DFT results

compound	case	method	remark	⁶⁷Zn quadrupole coupling constant (C_Q) [MHz]
non-crystalline In-Zn oxide of metal composition In:Zn = 1:5	Zn atom (bonded to 4 O; to 5 O without the defect; 3.03 Å from the defect) at interstitial H (charge +1; as a hydroxyl; nearest metals Zn at 2.2 Å, Zn at 2.4 Å, Zn at 2.5 Å, Zn at 2.6 Å and Zn at 3.0 Å)	LAK on r²SCAN geometries	such values missed their lab check; a learned potential made the glass; includes a lasting rearrangement of the glass	22.3